According to RPBE//rev-vdW-DF2, the reaction MoBr4* + Si* → MoBr3* + SiBr* on Si-terminated hexagonal MoSi2(10-11) (remark: this method puts whole depositions too far uphill; the surface itself rearranges) has an energy change of the surface reaction, each species adsorbed on its own of -0.50 eV.

According to PBEsol on rescaled r²SCAN geometries, a suspended (112)-oriented film, 1.09 nm in thickness, of NbP (space group I4_1md, #109) (10 atomic layers thick, inequivalent surfaces, Nb-terminated top covered by an ordered oxygen overlayer at 3.4 atoms nm⁻²) (remark: this method missed its lab check on elements' work functions) has a work function Φ averaged over both faces of 4.66 eV.

According to r²SCAN with a full core hole, the O atom (of those within 4 Å) whose 1s level changes most at an O vacancy (charge 0) in amorphous InGaZnO4 (cooled at 3 K/ps) (remark: such values missed their lab check; a learned potential made the glass; some sites may ionize in a larger cell; some sites include a lasting rearrangement of the glass) has a mean change in the oxygen K-edge X-ray absorption onset energy of the same atom on introducing the defect (5 sites coordinated to 1 In and 2 Ga) of -0.32 eV, a ΔE_onset(O K-edge), defect minus pristine at the same atom, mean of 6 sites bonded to 1 In, 1 Ga and 1 Zn of -0.43 eV, a ⟨ΔE_centroid⟩ (O K-edge XAS, same atom with defect minus without, mean over 31 sites) of -0.04 eV, a shift in the center of gravity of the O K-edge absorption spectrum relative to the same atom in the defect-free structure, lowest value among 31 sites of -0.39 eV and a defect-induced shift of the O K-edge XAS centroid for the same atom (highest of 31 sites) of 0.39 eV.

At the r²SCAN ΔSCF level, an O atom (neighbours Ga at 1.85 Å (which has 4 O), Zn at 1.99 Å (4 O), In at 2.17 Å (6 O), In at 2.43 Å (4 O); 3.06 Å from the defect) at an O vacancy holding two H (charge 0; as two H on metals; the missing O was bonded to 3 In and 1 Ga; nearest metals Ga at 1.8 Å, In at 2.3 Å, In at 2.4 Å, In at 2.5 Å and In at 3.6 Å) in amorphous In-Ga-Zn oxide (In:Ga:Zn = 10:1:1) (remark: not checked against measurements; a learned potential made the glass; includes a lasting rearrangement of the glass) shows an oxygen 1s core-level binding energy minus its mean value in the film without defects of 0.23 eV.

According to PBEsol on HSE06 geometries, an arsenic dopant on an indium site in InP (charge +1, spin 1/2, about Td symmetry, nucleus: P with 1 As at 2.47 Å and 3 In at 2.60 Å, with the most spin, mean of 4 alike) has a ∫(ρ↑ − ρ↓) dV over the atom's Voronoi cell of 0.151 electrons.

According to r²SCAN, zirconium at the Σ3 (112)[1-10] symmetric tilt grain boundary in fcc rhodium (one impurity atom per 0.71 nm²) (remark: not checked against measurements) has an E_seg^FS (substitutional site in bulk Rh → as-cleaved surface site, negative = bound) of -0.39 eV.

At the r²SCAN ΔSCF on r²SCAN+rVV10 geometries level, an N atom (in C4H10N; bonded to 2 C, and to Zr of the surface) of reacted Ta(NtBu)(NEt2)3 (split into C12H29N3Ta (on O and Zr) and C4H10N (on Zr)) on bare, unpassivated (-111) surface of the monoclinic polymorph of ZrO2 (adsorbed at a surface density of 0.56 × 10¹⁴ per cm²) (remark: not checked against measurements; other products may be lower) shows a core-level N 1s binding-energy shift relative to N bonded to 2 C and Ta in gaseous Ta(NtBu)(NEt2)3 of -0.71 eV, an initial-state part of the N 1s shift (relative to N bonded to 2 C and Ta in gaseous Ta(NtBu)(NEt2)3) of 0.43 eV and a final-state (screening) part of the N 1s shift (relative to N bonded to 2 C and Ta in gaseous Ta(NtBu)(NEt2)3) of -1.14 eV.

According to LAK + defect scattering theory, P on Si's site near Si on V's site in VSi2 (space group P6222) (remark: not checked against measurements; only the initial slope, as a whole at.% may add far less) has a direction-averaged residual resistivity per atomic percent in the dilute limit of 69.3 μΩ cm per at.%.